Computed values

Within DFT-PBEsol, tetragonal AgCu2Al (No. 119) is found to have a DOS within ~0.2 eV of EF of 0.310 states/eV per atom, an average band velocity magnitude at EF of 9.778 10⁵ m/s, an isotropic shear modulus μ (Hill approximation) of 31.33 GPa, a Hill Young's modulus EH of 87.46 GPa, an elastic stiffness coefficient c11 of 154.3 GPa and an elastic stiffness coefficient c12 of 149.4 GPa. Within mBEEF, tetragonal SrCaZn (No. 129) is found to have a DOS within ~0.2 eV of EF of 1.000 states/eV per atom. Within DFT (LDA), trigonal HfTi2ZrN4 (No. 156) is found to have a DOS within ~0.2 eV of EF of 0.326 states/eV per atom. Within DFT-r2SCAN, monoclinic Co2Fe (No. 15) is found to have a DOS within ~0.2 eV of EF of 0.875 states/eV per atom, a spin polarization ratio near the Fermi energy of -72.57 % and a max. atomic spin moment ms of 2.803 μ_B. Within r2SCAN+rVV10, HgMn3STe3 (Amm2) (remark: not the ground state) is found to have a DOS within ~0.2 eV of EF of 0.064 states/eV per atom, a spin polarization ratio near the Fermi energy of 55.73 % and a max. atomic spin moment ms of 4.555 μ_B. Within DFT-PBEsol, trigonal BaSi2 (pressurized to 4 GPa) (remark: doubtful) is found to have a DOS within ~0.2 eV of EF of 0.386 states/eV per atom. rhombohedral Sc2AsSe (No. 166) (lattice parameters set to Sc2AsS values) was studied in DFT-PBEsol, where its DOS within ~0.2 eV of EF equals 0.370 states/eV per atom, its average band velocity magnitude at EF equals 6.375 10⁵ m/s, its direction-averaged Drude plasma frequency equals 5.185 eV, its intraband plasma frequency ωp (E ∥ ab) equals 5.273 eV, its unscreened plasma frequency along c equals 5.006 eV and its directionally averaged resistivity–mean free path product equals 13.28 10⁻¹⁶ Ω m². TaNbWRu (P4mm) was studied in optB88-vdW, where its DOS within ~0.2 eV of EF equals 0.492 states/eV per atom and its average band velocity magnitude at EF equals 3.546 10⁵ m/s. VW (Fd-3m) was studied in WC, where its DOS within ~0.2 eV of EF equals 0.913 states/eV per atom and its average band velocity magnitude at EF equals 5.064 10⁵ m/s. Within DFT (LDA), tetragonal LaMnAs (No. 129) is found to have a DOS within ~0.2 eV of EF of 0.878 states/eV per atom, a spin polarization ratio near the Fermi energy of -35.43 % and a max. atomic spin moment ms of 1.474 μ_B. Within TPSS, tetragonal PtAu3 (No. 123) is found to have a DOS within ~0.2 eV of EF of 0.399 states/eV per atom and an average band velocity magnitude at EF of 8.242 10⁵ m/s. Within DFT-HSE06, tetragonal HfZrCu2 (No. 99) is found to have a DOS within ~0.2 eV of EF of 0.470 states/eV per atom and an average band velocity magnitude at EF of 5.261 10⁵ m/s. Within DFT-PBEsol, orthorhombic CuIr3 (No. 65) (+1.2% uniaxial strain parallel to [100]) is found to have a DOS within ~0.2 eV of EF of 1.547 states/eV per atom, an average band velocity magnitude at EF of 3.099 10⁵ m/s, an E(ε) − E(0) of 2.164 meV atom⁻¹ and a uniaxial stress σ (positive in tension) of 4.016 GPa. Within r2SCAN+SOC, rhombohedral InGa2Zn (No. 166) is found to have a DOS within ~0.2 eV of EF of 0.342 states/eV per atom and an average band velocity magnitude at EF of 13.84 10⁵ m/s. V2AlC MAX phase (No. 194) (-1.5% equibiaxial strain in (11-20)) was studied in DFT-PBEsol, where its DOS within ~0.2 eV of EF equals 0.536 states/eV per atom, its E(ε) − E(0) equals 6.985 meV atom⁻¹ and its average in-plane stress (tensile positive) equals -6.474 GPa. Within DFT-PBEsol, monoclinic Zr3Ti3C4 (No. 5) (lattice parameters set to Zr3Mo3C4 values) is found to have a DOS within ~0.2 eV of EF of 0.603 states/eV per atom. cubic MgTiCuZn (No. 216) (pressurized to 5 GPa) was studied in DFT-r2SCAN, where its DOS within ~0.2 eV of EF equals 0.482 states/eV per atom and its average band velocity magnitude at EF equals 4.516 10⁵ m/s. Within AM05, tetragonal Mg4AuGa (No. 97) is found to have a DOS within ~0.2 eV of EF of 0.366 states/eV per atom. tetragonal TiIr2Au (No. 123) (lattice parameters set to TiIr2Cu values) was studied in SCAN+rVV10, where its DOS within ~0.2 eV of EF equals 0.462 states/eV per atom and its average band velocity magnitude at EF equals 5.087 10⁵ m/s. Within optB88-vdW, NbTi3Ge2 (I4mm) is found to have a DOS within ~0.2 eV of EF of 0.787 states/eV per atom. orthorhombic Au4InSn3 (No. 25) was studied in DFT-r2SCAN, where its DOS within ~0.2 eV of EF equals 0.311 states/eV per atom. Within optB86b-vdW, Zr2S3Se (P3m1) is found to have a DOS within ~0.2 eV of EF of 0.263 states/eV per atom. Within DFT-PBEsol, orthorhombic HfMoTi2N4 (No. 47) (lattice parameters set to HfZrTi2N4 values) is found to have a DOS within ~0.2 eV of EF of 0.497 states/eV per atom. hexagonal Zr2InN (No. 194) was studied in DFT (LDA), where its DOS within ~0.2 eV of EF equals 0.416 states/eV per atom.